First-principles data

crystal & case & theory & remark & log10 of the uptake rate on Ta(110) over that on Si3N4 (250 °C) & log10 of the uptake rate on Ta(110) over that on Si3N4 (400 °C) & log10 of the uptake rate on Ta(110) over that on Si3N4 (550 °C) \\
\hline
bare Ta(110) versus amorphous Si3N4 with surface densities of 4.3 nm⁻² NH2 and 4.3 nm⁻² NH & initial uptake of MoF6 with no inhibitor, precursor partial pressure 10 Pa & transition-state theory on rev-vdW-DF2//r2SCAN+rVV10 (no better than guessing on published processes) & this method missed its lab check on sticking probabilities; first steps on ideal surfaces, not a film's selectivity; one patch of a glass that a learned potential made; the slab has a lower form; this approach missed its lab check on selectivity; uptake on Ta(110) may be too high & 2.2 & 2.9 & 3.3 \\